First-principles data

At the r²SCAN level, the palladium telluride Pd5Te [No. 12] shows a shear modulus of 36 GPa and a Young's modulus of 99 GPa. At the r²SCAN level, the europium carbide EuC2 [No. 139] shows an elongation of the equilibrium shape of 1.38, a flatness of the equilibrium shape of 1, a share of the equilibrium shape on its main form of face of 73 %, a mean surface energy of the equilibrium shape of 0.61 J/m², a formation energy of a 5 nm particle of -0.093 eV per atom and a sphericity of the equilibrium shape of 0.80. According to r²SCAN+D4, a (012)-oriented surface of tantalum sulfide TaS5 [No. 11] has a work function of 4.9 eV. At the PBEsol level, a (010)-oriented surface of scandium bismuth telluride Sc4Bi3Te [No. 65] shows a surface energy of 0.5 J/m2.